SnSi3C4 in P-43m (+1% uniaxial strain along [111], other dimensions held) was studied in GFN1-xTB (tight binding), where its computed band gap equals 2.09 eV.